NiB in Cmcm, (001) surface, 10.4 Å film; SevenNet-0 (machine-learned potential); surface energy 1.89 J/m²
WMo3S8 in Pmm2, Se substituting for S (site 4 of 4), 1 in 16; SCAN (remark: doubtful: it includes the strain energy of another functional's geometry); substitution energy 0.42 eV
WC-type vanadium nitride; PBEsol (remark: doubtful); density of states within about 0.2 eV of the Fermi level 0.156 states/eV per atom
CoCuAl2 in Cmme, (110) surface, 8.5 Å film; LDA; density of states within about 0.2 eV of the Fermi level 0.516 states/eV per atom
t-hafnium oxide, (100) face, 8.9 Å thick film; r2SCAN; electron affinity 1.56 eV; vs experimental value: HfO2 (phase not stated): electron affinity 2.7 eV
rhombohedral magnesium hafnate in R3c, rhombohedral, neutral Oᵢ, 40-atom cell, μi = μi(pure element); PBEsol; formation energy 1.39 eV
orthorhombic TiVSi₄ in Amm2, orthorhombic, (010) face, 5.2 Å thick film; revPBE; surface energy 1.84 J/m²
hexagonal KCaCO₃F in P-6m2, hexagonal, (11-20) face, 10.3 Å thick film; PBE; ionization energy 5.67 eV
monoclinic Hf₂Zr₃MoN₆ in Pm, monoclinic; PBEsol; density of states within about 0.4 eV of the Fermi level 0.375 states/eV per atom
trigonal ordered Mg₀.₅Cd₀.₅Te in P3m1, trigonal, neutral V_Mg, supercell of 36 atoms; LDA; mean outward shift of the defect site's first shell of neighbours -0.301 Å; largest shift of a host atom 0.330 Å
monoclinic InGa₅As₆ in Pm, monoclinic; MACE-MPA-0 (machine-learned potential); shear modulus (Hill average) 27.89 GPa; Young's modulus (Hill average) 72.24 GPa
D019 Ti3Sn in P63/mmc, (0001) surface, 4.7 Å film; LDA; density of states within about 0.2 eV of the Fermi level 1.952 states/eV per atom
triclinic Ge₃CSi₁₆ in P1, triclinic; PBE; formation energy 0.07 eV per atom
orthorhombic tin monoxide in Pmn2₁, orthorhombic, freestanding sheet, 3-layer; rVV10; electron affinity 3.34 eV; vs experimental value: SnO (P4/nmm): electron affinity 3.8 eV (printed film about 4 nm thick, UPS)
Hf4PtS8Se2 in Cm, sheet, 2 layers; r²SCAN+D3(BJ)-ATM; calculated smallest direct gap 1.095 eV
orthorhombic ordered Ba₀.₅Ca₀.₅ZrO₃ in Imm2, orthorhombic, (100) face, 5.8 Å thick film; rigid-ion Morse (force field); surface energy 1.76 J/m²
SnSb2Te4 in R-3m, sheet, 1 layer; rev-vdW-DF2; mean distance to the nearest neighbour 3.073 Å; height between the outermost atoms 11.16 Å; lattice constant a 4.339 Å
tetragonal B₂SbP in P-4m2, tetragonal; PBEsol (remark: doubtful); mean electronic relative permittivity 11.08; long-wavelength refractive index (mean over directions) 3.329
trigonal ordered CuIn₀.₅Ga₀.₅O₂ in P-3m1, trigonal, neutral V_In, supercell of 32 atoms; PW91; net spin moment of the cell 3 μB; largest spin moment on one atom 0.275 μB
monoclinic Sb₄SeS₃I₄ in Pm, monoclinic; PBE+D3; volume 31.9 Å³ per atom
MgZnSSe in P3m1, (11-20) surface, 7.9 Å film; PBEsol; ionization energy 6.15 eV
tetragonal CFTSe in I-42m, tetragonal, neutral V_Sn, 32-atom cell, μi = μi(pure element); MACE-MPA-0 (machine-learned potential); formation energy 1.54 eV
orthorhombic Ti₂CoNiSi₂ in Pmn2₁, orthorhombic, neutral V_Si (next to 1 Co, 3 Ni and 5 Ti), 24-atom cell, μi = μi(pure element); r2SCAN (remark: doubtful: it includes the strain energy of another functional's geometry); formation energy 3.81 eV
orthorhombic CuSeS in Pca2₁, orthorhombic, (100) face, 12.0 Å thick film; PBE; calculated band gap 0.00 eV; vs experimental value: bulk CuSeS (phase not stated): band gap 0 eV (a metal, no gap)
H2P2ZrO6 in P-3m1, sheet, 1 layer; HSE06@PBE; ionization energy 7.89 eV
B1 rubidium chloride, (001) face, 13.4 Å thick film; MACE-MPA-0 (machine-learned potential); surface energy 0.12 J/m²
rhombohedral RuIr in R-3m, rhombohedral; r2SCAN; density of states within about 0.4 eV of the Fermi level 0.905 states/eV per atom
orthorhombic ordered Zr₀.₂₅Ti₀.₇₅N in Cmmm, orthorhombic, Mo_Zr, 1 of 4 replaced; r2SCAN; density of states within about 0.4 eV of the Fermi level 0.399 states/eV per atom
trigonal ordered K₁.₅Na₀.₅SeO₃ in P-3, trigonal; SevenNet-l3i5 (machine-learned potential); volume 18.2 Å³ per atom
trigonal Si₃CGe₂ in P3m1, trigonal, (11-20) face, 5.5 Å thick film; LDA; calculated band gap 0.00 eV
tetragonal IrPtO₄ in P-42₁m, tetragonal, Cl_O (next to 1 Ir and 2 Pt), 1 of 16 replaced; SevenNet-0 (machine-learned potential); substitution energy 1.94 eV
HfTiO4 in I-4m2, V substituting for Ti, 1 in 5; PBE; lattice constant a 3.914 Å; lattice constant c 10.08 Å; mean distance from the doped site to its 6 nearest neighbours 1.964 Å; change in volume per atom -0.482 %